Mn3Ni2Si in Fd-3m, (001)-plane biaxial strain: +1.5% | r²SCAN+rVV10 | near-Fermi-level density of states (DOS, window half-width ≈ 0.4 eV): 0.369 states/eV per atom | spin polarisation of the electronic states near the Fermi level: 7.71 % | maximum atom-resolved spin moment: 3.639 μ_B
Hf2ZrS6, 2D form, in-plane εxx = εyy = +2% | DFT-PBE (remark: doubtful) | me*: 0.52 m_0
SrCeO3 in P3m1, (0001)-plane biaxial strain: -3% | DFT-PBE | strain energy per atom: 22.28 meV per atom | ⟨σ∥⟩ (tension positive): -7.682 GPa
MoCrO4 in Cmmm | DFT-PBEsol (remark: doubtful: this method may have relaxed the cell to another structure than the given one) | near-Fermi-level density of states (DOS, window half-width ≈ 0.4 eV): 0.234 states/eV per atom | maximum atom-resolved spin moment: 2.493 μ_B
In3PSb2 in Imm2, ε_[100] = -1.5%, uniaxial | DFT-PBEsol | lattice parameter along the a axis: 4.391 Å | b-axis lattice constant: 13.38 Å | cell length c: 6.341 Å | density: 5.515 g/cc | average distance from each atom to its closest neighbor: 2.637 Å | minimum first-shell coordination distance d_min of Sb: 2.789 Å
Au2CuSn3 in Cmc21 | PET-OMAD-S (machine-learned potential) | compression modulus: 83 GPa
wurtzite AlSb, +1% biaxial (11-20) strain at constant perpendicular cell length | DFT-PBE | average distance from each atom to its closest neighbor: 2.710 Å | minimum first-shell coordination distance d_min of Al: 2.710 Å | maximum first-shell bond length around aluminum: 2.729 Å
SnSi2CGe2 in P3m1 | PET-MAD-S 1.6+D3(BJ) (machine-learned potential) | Hill shear modulus: 55.09 GPa | Hill-averaged Young's modulus: 137.0 GPa | elastic stiffness coefficient c11: 170.4 GPa | elastic stiffness coefficient c12: 53.48 GPa | elastic stiffness coefficient c13: 39.75 GPa | elastic stiffness coefficient c33: 195.7 GPa
PtSTe in P-6m2 | PBE+D3(BJ) | formation enthalpy: 0.0 eV per atom
ZrMoS5 in Pm, at a pressure of 2 GPa | GFN1-xTB (tight binding) | V/N: 22 Å3/atom
Li2VNbO6 in Amm2 | SevenNet-0 (machine-learned potential) | softest optical mode frequency at q = 0 (negative if unstable): 68.21 1/cm
In5AlP6 in P-4m2 | GFN1-xTB (tight binding) | elastic stiffness coefficient c44: 34.76 GPa | Poisson's ratio (Hill): 0.328 | Vickers hardness (empirical model): 4.056 GPa | vL (polycrystal): 4.966 km s⁻¹ | aggregate shear-wave velocity VS: 2.513 km s⁻¹ | θD^el: 284.6 K
In4TeSe2S in Cm | DFT-r2SCAN | lattice parameter along the a axis: 11.64 Å | b-axis lattice constant: 6.870 Å | cell length c: 8.237 Å | density: 5.536 g/cc | average distance from each atom to its closest neighbor: 2.768 Å | cell angle beta (conventional cell): 135.0 degrees
rock-salt TiC in Fm-3m, +1.5% biaxial strain in the (001) plane | DFT-PBEsol (remark: without LO-TO splitting) | highest Γ-point phonon frequency: 551 1/cm
B1 VC, +1.6% biaxial (001) strain at constant perpendicular cell length | DFT-PBEsol (remark: without LO-TO splitting) | highest Γ-point phonon frequency: 566 1/cm
CdI2-type HfS2, ε_[1-100] = -1%, uniaxial | PBE+D3(BJ) | V/N: 21 Å3/atom
TlLi2CuS2 in P-6m2 | DFT-PBEsol | density: 5.348 g/cc | average distance from each atom to its closest neighbor: 2.700 Å | lattice parameter along the a axis: 4.540 Å | cell length c: 6.017 Å | average of the 3 shortest interatomic distances from the Tl site: 2.621 Å
FeB-type TiSi in Pnma, at 5 GPa | DFT (LDA) | near-Fermi-level density of states (DOS, window half-width ≈ 0.2 eV): 0.280 states/eV per atom
Rb2SiBrI5 in I4mm | DFT-r2SCAN | formation enthalpy: -1.1 eV per atom
NaMg4LaP4 in P2/m | DFT-r2SCAN | mh* (harmonic average over directions): 0.399 m_0
β-Sn3N4 | PET-OMAD-S (machine-learned potential) (remark: without LO-TO splitting) | highest Γ-point phonon frequency: 755 1/cm
PdFe in P4/mmm, on the lattice of NiFe | DFT-PBE (remark: without LO-TO splitting) | highest Γ-point phonon frequency: 349 1/cm
ZnMn3O7 in R-3, (0001)-plane biaxial strain: -2% | DFT-PBEsol | maximum atom-resolved spin moment: 2.374 μ_B | strain energy per atom: 9.981 meV per atom | ⟨σ∥⟩ (tension positive): -7.145 GPa
PbZnSe2 in P-6m2 | DFT-HSE06 | theoretical smallest valence-to-conduction band gap at the same k-point: 0.607 eV